Calculated properties

Crystal & System & Functional & Remark & Quadrupole coupling C_Q of ¹¹⁵In [MHz] & Field-gradient asymmetry η \\
\hline
glassy InGaZnO₄ & In atom (bonded to 5 O; 3.75 Å from the defect) at an O vacancy (charge 0; the missing O was bonded to 2 In and 1 Ga; nearest metals Ga at 1.7 Å, In at 1.9 Å, In at 2.7 Å, In at 3.5 Å and In at 3.6 Å) & DFT (r2SCAN) & such values missed their lab check, which had only other elements; a learned potential made the glass & -171 & 0.35 \\